{"formula": "InAlCl6", "case": "free-standing 2D crystal", "xc": "r2SCAN+D3(BJ)-ATM", "E_vac − E_CBM [eV]": 3.8}
{"formula": "(11-20) trigonal SrPb2Te3 surface", "sg": "P-3m1, #164", "case": "9.2 Å film", "xc": "DFT-PBEsol", "E_vac − E_CBM [eV]": 3.2}
{"formula": "(11-20) rhombohedral InAl4P3Sb2 surface", "sg": "R3m, #160", "case": "8.2 Å film", "xc": "sX-LDA", "E_vac − E_CBM [eV]": 4.3}
{"formula": "(100) tetragonal Na2CdGeO4 surface", "sg": "I-4, #82", "case": "7.7 Å film", "xc": "DFT-PBEsol", "E_vac − E_CBM [eV]": 4.4}
{"formula": "(100) alpha-magnesium sesquicarbide surface", "case": "7.9 Å film", "xc": "DFT (r2SCAN)", "E_vac − E_CBM [eV]": 3.7}
{"formula": "(11-20) trigonal PbMn2Cl6 surface", "sg": "P-31m, #162", "case": "12.9 Å film", "xc": "DFT-PBEsol", "E_vac − E_CBM [eV]": 4.3}
{"formula": "HgGa4As4S", "sg": "R3m", "case": "(11-20) surface, 4.0 Å film", "xc": "HLE17", "remark": "doubtful: the cells may differ in a second way, such as a distortion that only some of them made, so their differences needn't come from the stated change", "E_vac − E_CBM [eV]": 4.5}
{"formula": "(11-20) trigonal HgSbP surface", "sg": "P3m1, #156", "case": "5.8 Å film", "xc": "PBEsol+D3", "E_vac − E_CBM [eV]": 3.9}
{"formula": "PbCO2Cl", "sg": "C2/m", "case": "(110) surface, 12.4 Å film", "xc": "DFT (LDA)", "E_vac − E_CBM [eV]": 3.9}
{"formula": "(11-20) trigonal InAlAsSb surface", "sg": "P3m1, #156", "case": "10.8 Å film", "xc": "HISS+SOC", "E_vac − E_CBM [eV]": 3.8}
{"formula": "monoclinic YInI6", "sg": "C2, #5", "case": "free-standing 2D crystal, 1 layer", "xc": "rVV10", "E_vac − E_CBM [eV]": 4.9}
{"formula": "(010) monoclinic InGaBP3 surface", "sg": "Cm, #8", "case": "5.5 Å film", "xc": "DFT (r2SCAN)", "E_vac − E_CBM [eV]": 4.8}